PET-MAD, by classical dynamics gives BaF$_{3}$Rb [Pnma] (element: F, temperature: 800, vacancies: 0) an activation energy for F diffusion in the perfect crystal from MD with a universal potential of 0.54 eV.